{"formula": "IGZO (InGaZnO₄)", "case": "O primary knock-on atom (PKA), layered Ga/Zn-ordered phase, axes b < a < c, first shell 1 Ga and 3 In, N = 182, 0 K, initial velocity along [-0.05 1 0.05], 39° from the nearest neighbour bond, O atom 3.3 Å along the track at 0.5 Å impact parameter, one trajectory, recoil energy 15.7 eV", "xc": "r2SCAN molecular dynamics", "remark": "may be off, as a trajectory didn't conserve energy well", "kinetic energy of the struck atom (at 2.45 fs) [eV]": 14.98, "kinetic energy of the struck atom (at 4.09 fs) [eV]": 13.72, "kinetic energy of the struck atom (at 5.75 fs) [eV]": 11.95, "kinetic energy of the struck atom (at 8.38 fs) [eV]": 9.24, "kinetic energy of the struck atom (at 12.39 fs) [eV]": 8.44, "kinetic energy of the struck atom (at 19.08 fs) [eV]": 6.67}